Simulation summary

According to r²SCAN, Hf4N8SnZr in Amm2 (remark: doubtful: the cell and its end members may not have kept one structure) has an energy of mixing from Hf2ZrN4 and Hf2SnN4 in the Cmcm structure of -6.818 meV/atom.